Computed values

## monoclinic MnNa₃Sb₂Se₆ (C2/m, monoclinic)
DFT (r2SCAN) results
centre of gravity of the occupied Se 4p states with respect to the Fermi energy: -2.48 eV

## tetragonal BiGa (P4/nmm, tetragonal)
r²SCAN+rVV10 results
centre of gravity of the occupied Bi 6p states with respect to the Fermi energy: -2.76 eV

## monoclinic Ti₂PuLi₃Se₆ (C2/m, monoclinic)
DFT (r2SCAN) results
centre of gravity of the occupied Se 4p states with respect to the Fermi energy: -3.32 eV

## La6Ge2AsS3 (C2/m)
r²SCAN+rVV10 results
centre of gravity of the occupied Ge 4p states with respect to the Fermi energy: -1.13 eV
n(As 4s) per atom summed over filled states: 1.5
centre of gravity of the occupied As 4s states with respect to the Fermi energy: -10.27 eV
n(As 4p) per atom summed over filled states: 3.8
centre of gravity of the occupied As 4p states with respect to the Fermi energy: -2.31 eV
n(S 3p) per atom summed over filled states: 4.6